rhombohedral Sr2Rh3Sn in R-3m, rhombohedral
functional: r²SCAN
product of resistivity and electron mean free path along the least favourable axis: 19.5 ×10⁻¹⁶ Ω m²

orthorhombic La4SnCBi in Cmcm, orthorhombic
functional: r²SCAN
product of resistivity and electron mean free path along the least favourable axis: 83.5 ×10⁻¹⁶ Ω m²
current spin polarization: 9 %

monoclinic Zr2ZnGe in P2_1/m, monoclinic
functional: r²SCAN
product of resistivity and electron mean free path along the least favourable axis: 40.0 ×10⁻¹⁶ Ω m²

CaCu3V4O12 in R-3
functional: r2SCAN+U
product of resistivity and electron mean free path along the least favourable axis: 361 ×10⁻¹⁶ Ω m²
current spin polarization: 100 %